DFT results

We ran SCAN+rVV10 on monoclinic As$_{2}$GaIn$_{3}$NSb (space group Cm) (remark: doubtful: it includes the strain energy of another functional's geometry) and found that its mixing energy relative to In$_{3}$GaAs$_{3}$Sb and In$_{3}$GaN$_{3}$Sb in the Cm structure is 127.6 meV per atom.